First-principles data

Compound	System	Functional	Remark	Result
the fcc Cu(111) / Al3-terminated C15 Al2La(111) junction	listed from the bottom up, matched at 16:3 surface cells, strained by up to 0.8%, each crystal's close-packed rows turned from the last one's by 30°	DFT-r2SCAN	this method missed its lab check; an idealized interface; a lower structure may exist	work of adhesion between bottom Cu and top Al2La 2.51 J m-2
the coincidence interface of Al-terminated θ-CuAl2(001) with Ti(0001)	matched at 3:15 surface cells, rotated by 15°, Ti strained by 0.1% and -3.6%	DFT-r2SCAN	this method missed its lab check; an idealized interface; the partner is strained, as a thick film wouldn't be; the partner has distorted; the interface was relaxed in a higher electronic state	W_ad 3.26 J m-2
hcp Ru(0001) / 7 atomic planes of hcp Ti(0001) / hcp Ru(0001) junction	listed from the bottom up, matched at 16:13:16 surface cells, strained by up to 1.5%, each crystal's close-packed rows turned from the last one's by 14° then 14°	DFT-r2SCAN	this method missed its lab check; an idealized interface	work of adhesion W_ad at the Ti/upper Ru interface 5.03 J m-2
the bcc W(110) / 7 atomic planes of Ti-terminated rock-salt TiN(111) / bcc W(110) junction	listed from the bottom up, matched at 10:9:10 surface cells, strained by up to 1.3%, close-packed rows parallel	DFT-PBEsol	the same calculation in r2SCAN missed its lab check; an idealized interface	work of adhesion per unit area of the upper W to the TiN 5.56 J m-2
the fcc Cu(111) / 7 atomic planes of N-terminated WC-type TaN(0001) / fcc Cu(111) junction	listed from the bottom up, matched at 4:3:4 surface cells, strained by up to 0.4%, each crystal's close-packed rows turned from the last one's by 30° then 30°, the two leads twinned	DFT-r2SCAN	this method missed its lab check; an idealized interface	work of adhesion per unit area of the upper Cu to the TaN 2.37 J m-2
the fcc Cu(111) / C54 TiSi2(001) junction	listed from the bottom up, matched at 13:4 surface cells, strained by up to 2.4%, each crystal's close-packed rows turned from the last one's by 15°, with a the shortest axis and c the longest	DFT-r2SCAN	this method missed its lab check; an idealized interface	work of adhesion between bottom Cu and top TiSi2 2.52 J m-2
the fcc Cu(111) / D019 Al3Y(0001) junction	listed from the bottom up, matched at 19:3 surface cells, strained by up to 0.5%, each crystal's close-packed rows turned from the last one's by 7°	DFT-PBEsol	the same calculation in r2SCAN missed its lab check; an idealized interface	work of adhesion between bottom Cu and top Al3Y 2.74 J m-2
hcp Ru(0001) / Os2Al3-type Os2Al3(110) junction	listed from the bottom up, matched at 15:3 surface cells, strained by up to 1.3%, each crystal's close-packed rows turned from the last one's by 26°	DFT-PBEsol	the same calculation in r2SCAN missed its lab check; an idealized interface	work of adhesion between bottom Ru and top Os2Al3 4.54 J m-2
coincidence interface of Si-terminated NiSi2(111) with Ti-terminated TiN(111)	matched at 7:12 surface cells, rotated by 10.9°, TiN strained by -2.8% and -2.8%	DFT-r2SCAN	this method missed its lab check; an idealized interface	W_ad 3.46 J m-2; work of separation for cleavage at the interface, each surface retaining its interfacial atoms 3.46 J m-2
coherent interface of Cu(111) with Ru(0001)	matched at 1:1 surface cells, rotated by 0°, Ru strained by -6.5% and -6.5%	r²SCAN+rVV10	the same calculation in r2SCAN missed its lab check; an idealized interface; the partner is strained, as a thick film wouldn't be; a lower structure may exist; the partner has distorted	W_ad 4.30 J m-2
the hcp Ru(0001) / Al-terminated θ-CuAl2(110) junction	listed from the bottom up, matched at 13:4 surface cells, strained by up to 0.8%, each crystal's close-packed rows turned from the last one's by 14°	DFT-PBEsol	the same calculation in r2SCAN missed its lab check; an idealized interface	work of adhesion between bottom Ru and top CuAl2 3.31 J m-2
N-terminated rock-salt TiN(111) / C54 TiSi2(001) junction	listed from the bottom up, matched at 7:3 surface cells, strained by up to 2.3%, each crystal's close-packed rows turned from the last one's by 18°, with a the shortest axis and c the longest	DFT-PBEsol	the same calculation in r2SCAN missed its lab check; an idealized interface; a lower structure may exist	W_ad (TiSi2 on TiN) 3.16 J m-2
bcc W(110) / 4 atomic planes of hcp Ti(0001) / hcp Ru(0001) junction	listed from the bottom up, matched at 10:9:12 surface cells, strained by up to 3.8%, each crystal's close-packed rows turned from the last one's by 0° then 29°	DFT-r2SCAN	this method missed its lab check; an idealized interface	work of adhesion (between the lower W and the Ti) 5.00 J/m²; work of adhesion W_ad at the Ti/upper Ru interface 4.91 J m-2
the bcc Mo(001) / Al-terminated θ-CuAl2(001) junction	listed from the bottom up, matched at 4:1 surface cells, strained by up to 2.5%, each crystal's close-packed rows turned from the last one's by 45°	RPBE	the same calculation in r2SCAN missed its lab check; an idealized interface	work of adhesion between bottom Mo and top CuAl2 3.86 J m-2
the coincidence interface of Si-terminated CoSi2(111) with two sheets of graphene	matched at 3:7 surface cells, rotated by 10.9°, graphene strained by 0.1% and 0.1%	r²SCAN+rVV10	the same calculation in r2SCAN missed its lab check; an idealized interface	W_ad 0.40 J m-2
bcc Ta(110) / C54 TiSi2(001) junction	listed from the bottom up, matched at 10:4 surface cells, strained by up to 0.9%, each crystal's close-packed rows turned from the last one's by 4°, with a the shortest axis and c the longest	DFT-PBEsol	the same calculation in r2SCAN missed its lab check; an idealized interface	work of adhesion between bottom Ta and top TiSi2 4.34 J m-2
CsCl-type IrAl(110) / C11b WSi2(110) junction	listed from the bottom up, matched at 11:8 surface cells, strained by up to 1.9%, each crystal's close-packed rows turned from the last one's by 13°	RPBE	the same calculation in r2SCAN missed its lab check; an idealized interface	W_ad (WSi2 on IrAl) 2.54 J m-2
Si-terminated fluorite NiSi2(111) / C11b WSi2(110) junction	listed from the bottom up, matched at 4:3 surface cells, strained by up to 1.6%, close-packed rows parallel	DFT-r2SCAN	this method missed its lab check; an idealized interface	W_ad (WSi2 on NiSi2) 2.16 J m-2
Rh(111)/CoSi(001) (fcc/B20) heterointerface	listed from the bottom up, matched at 15:5 surface cells, strained by up to 1.6%, each crystal's close-packed rows turned from the last one's by 3°	DFT-r2SCAN	this method missed its lab check; an idealized interface	work of adhesion between bottom Rh and top CoSi 3.57 J m-2
the fcc Cu(111) / 7 atomic planes of hcp Ti(0001) / fcc Cu(111) junction	listed from the bottom up, matched at 4:3:4 surface cells, strained by up to 0.4%, each crystal's close-packed rows turned from the last one's by 30° then 30°, the two leads twinned	DFT-PBEsol	the same calculation in r2SCAN missed its lab check; an idealized interface	work of adhesion W_ad at the Ti/upper Cu interface 3.66 J m-2
the D022 Al3Ti(112) / 4 atomic planes of hcp Ru(0001) / D022 Al3Ti(112) junction	listed from the bottom up, matched at 3:13:3 surface cells, strained by up to 2.6%, each crystal's close-packed rows turned from the last one's by 19° then 19°, the two leads twinned	RPBE	the same calculation in r2SCAN missed its lab check; an idealized interface	W_ad of the Ru/upper Al3Ti interface 3.48 J m-2
bcc Mo(110) / Si-terminated fluorite NiSi2(111) junction	listed from the bottom up, matched at 15:8 surface cells, strained by up to 1.7%, each crystal's close-packed rows turned from the last one's by 5°	DFT-PBEsol	the same calculation in r2SCAN missed its lab check; an idealized interface	work of adhesion between bottom Mo and top NiSi2 3.44 J m-2
the bcc Mo(110) / 2 atomic planes of rock-salt TiN(001) / bcc Mo(110) junction	listed from the bottom up, matched at 7:5:7 surface cells, strained by up to 2.6%, each crystal's close-packed rows turned from the last one's by 9° then 9°	DFT-PBEsol	the same calculation in r2SCAN missed its lab check; an idealized interface	work of adhesion per unit area of the upper Mo to the TiN 2.96 J m-2
hcp Ru(0001) / C54 TiSi2(001) junction	listed from the bottom up, matched at 3:1 surface cells, strained by up to 1%, close-packed rows parallel, with a the shortest axis and c the longest	DFT-r2SCAN	this method missed its lab check; an idealized interface	work of adhesion between bottom Ru and top TiSi2 5.00 J m-2